DFT results

Crystal & Space group & Method & Remark & ΔH$_{f}$ [eV per atom] \\
\hline
monoclinic HfNbSe$_{3}$Te & Pm, monoclinic & LDA & doubtful: it includes the strain energy of another functional's geometry & -0.96 \\